Calculated properties

compound, symmetry, functional, refractive index at 589 nm for light polarized at 19° to a, refractive index for 589 nm light polarised parallel to the b-axis, index of refraction at 589 nm for light polarized 20° from the c-axis
potassium lutetium double phosphate (K3Lu(PO4)2), "P21/m, no. 11", r2SCAN shifted to the HSE06 gap, 1.65, 1.66, 1.67